| crystal | space group | functional | calculated absorption onset relative to the band gap [eV] |
|---|---|---|---|
| Na2Li2SrBi2 | R-3m | an independent-particle absorption spectrum (r2SCAN, shifted to HSE06+D3's gap) | 0.25 |